Calculated properties

When a regular Si-O bond near the interface of amorphous Al2O3 on amorphous SiO2 (0.4 Å into the amorphous Al2O3 from interface 1, total charge 0, reaction: Si-O + H2O → Si-OH + H-O) is calculated with HISS (remark: one path at one site in one model; the molecule starts bonded to another atom; not checked against measurements), the initial-state energy relative to the isolated neutral site and gas-phase H2O is -0.66 eV. When a regular bond between Al and O near the interface of amorphous Al2O3 on (001) SnO (0.4 Å into the amorphous Al2O3 from interface 1, total charge 0, reaction: Al-O + H2O → Al-OH + H-O) is calculated with r2SCAN+rVV10 (remark: one path at one site in one model; may include a change elsewhere in the stack; not checked against measurements), the initial-state energy relative to the isolated neutral site and gas-phase H2O is 0.76 eV, the saddle-point energy relative to the neutral site and H2O at infinite separation is 1.04 eV and the FS energy referenced to the separated reactants, neutral site and gas-phase H2O is -0.13 eV. We ran HISS on an O vacancy near the interface of HfO2/SiO2 on Si(001) (model 2) (2.6 Å into the amorphous SiO2 from interface 1, the upper (001) face of Si against SiO2, total charge 0, reaction: Si-Si + H2O → Si-OH + H-Si) (remark: one path at one site in one model; may include a change elsewhere in the stack; not checked against measurements) and found that its initial-state energy relative to the isolated neutral site and gas-phase H2O is -0.11 eV, its saddle-point energy relative to the neutral site and H2O at infinite separation is 0.85 eV and its FS energy referenced to the separated reactants, neutral site and gas-phase H2O is -2.80 eV. When an O vacancy near the interface of HfO2/SiO2 on Si0.75Ge0.25(001) strained to Si (0.3 Å into the Si0.75Ge0.25 from interface 1, the upper (001) face of Si0.75Ge0.25 against SiO2, total charge 0, reaction: Si-Si + H2O → Si-OH + H-Si) is calculated with HSE06 (remark: one path at one site in one model; the molecule starts bonded to another atom; not checked against measurements), the initial-state energy relative to the isolated neutral site and gas-phase H2O is -1.45 eV. When an O vacancy near the interface of amorphous La2O3 on amorphous SiO2 (5.9 Å into the amorphous SiO2 from interface 1, total charge 0, reaction: Si-Si + H2O → Si-OH + H-Si) is calculated with r2SCAN+rVV10 (remark: one path at one site in one model; not checked against measurements), the initial-state energy relative to the isolated neutral site and gas-phase H2O is -0.58 eV, the saddle-point energy relative to the neutral site and H2O at infinite separation is 0.52 eV and the FS energy referenced to the separated reactants, neutral site and gas-phase H2O is -1.83 eV.